We ran DFT (PBEsol) on Ag3Ti3Hf3Hg2Mg (space group Cmm2, no. 35) and found that its formation enthalpy is -0.13 eV/atom. We ran r2SCAN+D3(BJ) on a nanosheet of PtSnTiS6 (space group R3, no. 146) (thickness of 3 layers) and found that its cleavage energy is 0.36 J m⁻².